SCAN gives Fe₆WMoSi₄ (I4/mmm, tetragonal) (remark: doubtful: it includes the strain energy of another functional's geometry) a formation enthalpy of -0.25 eV per atom. r²SCAN gives NbTaLi₂Se₆ (R3, rhombohedral) a formation enthalpy of -0.92 eV per atom. PET-OMAD-S (machine-learned potential) predicts that Mg4Ga4P3N (I4mm) has a formation enthalpy of -0.32 eV per atom. optB88-vdW gives GaSbO₄ (gallium antimonate) (C2/m, monoclinic) (remark: doubtful: it includes the strain energy of another functional's geometry) a formation enthalpy of -1.67 eV per atom. r²SCAN predicts that MgCd4O5 (I-4) has a formation enthalpy of -1.50 eV per atom. HSE gives KScTe₂ (P-42₁m, tetragonal) a formation enthalpy of -1.20 eV per atom. HSE gives AgSrGe₃ (I4mm, tetragonal) (remark: doubtful: it includes the strain energy of another functional's geometry) a formation enthalpy of -0.25 eV per atom. HSE predicts that RhMoTiTa (P4mm, tetragonal) has a formation enthalpy of -0.56 eV per atom. AM05 gives AuMoTi₂ (P4/mmm, tetragonal) a formation enthalpy of -0.36 eV per atom. HSE predicts that ZnSr₂O₂Br₂ (C2/m, monoclinic) (remark: doubtful: it includes the strain energy of another functional's geometry) has a formation enthalpy of -2.28 eV per atom. MACE-MPA-0 (machine-learned potential) predicts that CaTiSiO₅ (calcium titanium silicate) (C2/c, monoclinic) has a formation enthalpy of -3.21 eV per atom. Experiment gives CaTiSiO5 (titanite, P21/c) a formation enthalpy of -2603 kJ/mol (298 K). GGA-PBEsol predicts that K4Ca2Cd2BiSb3 (Fmm2) has a formation enthalpy of -0.62 eV per atom. GGA-PBEsol gives Sb₄Al₃PAs₆ (R3m, rhombohedral) (remark: doubtful: it relaxed to a cell whose proportions differ from the given one's by over 8%) a formation enthalpy of 0.01 eV per atom. PET-OMAD-S (machine-learned potential) predicts that MoTiGe (P4/nmm, tetragonal) has a formation enthalpy of -0.27 eV per atom. GGA-PBEsol gives Nb₂CaO₅ (Pmmn, orthorhombic) a formation enthalpy of -2.68 eV per atom. GGA-PBEsol gives Ga₅InP₃Sb₃ (P3m1, trigonal) a formation enthalpy of -0.13 eV per atom. HSE predicts that AlPdRhZr (I-4m2, tetragonal) (remark: doubtful: it includes the strain energy of another functional's geometry) has a formation enthalpy of -1.05 eV per atom. PET-OMat-S+D3(BJ) (machine-learned potential) predicts that Hg₄BeSe₅ (I-4, tetragonal) has a formation enthalpy of -0.26 eV per atom. r²SCAN predicts that LaNi2BiC (Cmcm) has a formation enthalpy of -0.26 eV per atom. GGA-PBEsol gives Ca6AgAuGa4 (I4/mmm) a formation enthalpy of -0.48 eV per atom. PET-OMat-S (machine-learned potential) gives AlGa₅PSb₅ (P3m1, trigonal) a formation enthalpy of -0.14 eV per atom. GGA-PBEsol predicts that TiPtTe4 (P-3m1) (remark: doubtful: it includes the strain energy of another functional's geometry) has a formation enthalpy of -0.50 eV per atom. BEEF-vdW predicts that Zn₃PbTeSe₃ (Pm, monoclinic) has a formation enthalpy of -0.52 eV per atom. HSE predicts that AlPt₂MgCa (I-4m2, tetragonal) has a formation enthalpy of -0.97 eV per atom.